orthorhombic SrYAgSe3 (Cmcm) was studied in HSE06, where its D_calc equals 5.597 g cm⁻³, its average nearest-neighbor distance ⟨dNN⟩ equals 2.742 Å, its a-axis length equals 4.180 Å, its cell length b equals 13.81 Å, its cell length c equals 10.71 Å and its average Ag-site bond length (4 nearest neighbors) equals 2.619 Å.

hexagonal HfCuSn (P63mc) (+2% uniaxial strain along [1-100], other dimensions held) was studied in LDA, where its theoretical VBM–CBM gap equals 0.0 eV.